Computed values

formula	system	functional	remark	result
one Ir atom on a perfect, vacancy-free 1H-MoSe₂ ML sheet (freestanding)	transition-state structure for through-plane migration across the sheet	r2SCAN+rVV10	-	normal distance to the central plane of the 2D layer 0.41 angstrom; Bader charge of Ir -0.21 e; site-projected moment of Ir (Hirshfeld scheme) 0.21 μB; total magnetisation 1 μB; minimum Ir–Se distance 2.38 angstrom; minimum Ir–Mo distance 2.42 angstrom
Nb on free-standing graphene with a 21.8° tilt GB (5-7 defects)	transition-state structure for through-plane migration across the sheet	r2SCAN+rVV10	-	normal distance to the central plane of the 2D layer 0.35 angstrom; Bader charge of Nb 1.80 e; site-projected moment of Nb (Hirshfeld scheme) 0.74 μB; total magnetisation 1 μB; minimum Nb–C distance 1.99 angstrom; deformation energy, E_def, of the 2D sheet 11.83 eV
single Pt adatom on a free-standing pristine 1T-HfSe₂ monolayer	at its adsorption site	r2SCAN+rVV10	this method missed its lab check	normal distance to the central plane of the 2D layer 1.66 angstrom
Pt adatom on a free-standing 1H-MoS₂ monolayer with two neighbouring V_S2 column vacancies, top and bottom S missing in each	transition-state structure for through-plane migration across the sheet	r2SCAN+rVV10	-	normal distance to the central plane of the 2D layer 0.21 angstrom; Bader charge of Pt -0.78 e; site-projected moment of Pt (Hirshfeld scheme) 0.00 μB; total magnetisation 0 μB; minimum Pt–Mo distance 2.32 angstrom; deformation energy, E_def, of the 2D sheet 3.05 eV
one niobium atom on free-standing monolayer 1H-MoS₂ with a vacancy of one molybdenum and all its six sulfur neighbours	at its adsorption site	r2SCAN+rVV10	this method missed its lab check	normal distance to the central plane of the 2D layer 0.63 angstrom
one molybdenum atom on free-standing monolayer 1H-WSe₂ with a vacancy of one tungsten and all its six selenium neighbours	at its adsorption site	r2SCAN+rVV10	this method missed its lab check	normal distance to the central plane of the 2D layer 0.46 angstrom
single W atom on unsupported pristine single-layer graphene at 2% equibiaxial tensile strain	at its adsorption site	r2SCAN+rVV10	this method missed its lab check	normal distance to the central plane of the 2D layer 2.29 angstrom
single platinum atom on free-standing graphene with a C monovacancy under a 6% biaxial tensile strain	at its adsorption site	r2SCAN+rVV10	this method missed its lab check	normal distance to the central plane of the 2D layer 0.81 angstrom